DFT results

| formula | system | theory | remark | Hirshfeld atomic charge of Al [e] | partial charge per Cl atom (Hirshfeld) [e] | Hirshfeld spin population ρ_spin(Al) | Hirshfeld spin population on each Cl atom |
|---|---|---|---|---|---|---|---|
| gaseous AlCl3(thf)⁻ | doublet, in loosely held pieces, anion of: trichloro(tetrahydrofuran)aluminium | ωB97X-D3(BJ) | the ion is at best metastable | 0.12 | -0.34 | 0.76 | 0.08 |